We ran r²SCAN+rVV10 on one H$_2$S molecule on free-standing nanoporous graphene (one C6 ring removed, 6 pore-edge C atoms replaced by O) (TS geometry for crossing the membrane) and found that its ω$_{harm}$ of the guest (frozen membrane, 7th highest mode) is 123 cm-1 and its imaginary frequency along the path in the rigid-sheet approximation is 132 cm-1. When a single CO$_2$ molecule on freestanding ML h-BN with one O-substituted nanopore (central N + 3 nearest neighbors removed, 6 edge atoms replaced) (TS geometry for crossing the membrane) is calculated with r²SCAN+rVV10, the frozen-sheet ν̃_harm of the highest guest mode is 2450 cm-1, the 2nd highest harmonic wavenumber of the guest with the sheet frozen is 1364 cm-1, the harmonic frequency of the adsorbate's 3rd highest mode (substrate held fixed) is 643 cm-1, the ω$_{harm}$ of the guest (frozen membrane, 4th highest mode) is 641 cm-1, the ω$_{harm}$ of the guest (frozen membrane, 5th highest mode) is 262 cm-1 and the ω$_{harm}$ of the guest (frozen membrane, 6th highest mode) is 252 cm-1. When B/SiO$_2$ (one atom on a pristine free-standing hexagonal bilayer) (in the landing configuration) is calculated with r²SCAN+rVV10 (remark: within the noise), the harmonic frequency of the adsorbate's 3rd highest mode (substrate held fixed) is 96 cm-1.